formula; space group; functional; remark; mean electron mass [m_e]
RbCsH2Se2; Pm; EV93; -; 0.43
Zn3Se2Te; P3m1; r2SCAN; -; 0.13
Cd2Pb4S3Se3; C2/m; PBEsol; doubtful: the gap is so narrow that the bands may be inverted; 0.17
KGe2H3O5; P1; PBEsol; -; 0.52
InCd2PN4; Pmn2_1; r²SCAN+D4; -; 0.20
K2CaMgP2; P-4m2; mBJ; -; 0.31
PdBaH6; R-3m; revTPSS; -; 0.39
Fr2MoAgCl6; Fm-3m; PBEsol; -; 0.42
AsSb3Se4Te2; Pm; r²SCAN+D3(BJ); -; 0.16
CsRbKSb; F-43m; r2SCAN; -; 0.17
NbAu3Te4; P-43m; LDA; -; 1.08
Zr2HfBa3O9; P-3m1; PBEsol; -; 0.48
Mg6SiO8; Fm-3m; TASK; -; 0.43
HgZn3Se4; P3m1; PBEsol+U; -; 0.06
IrCaCsH6; F-43m; HSE06; -; 0.92
Sn3MgO4; I4mm; mBJ; -; 0.38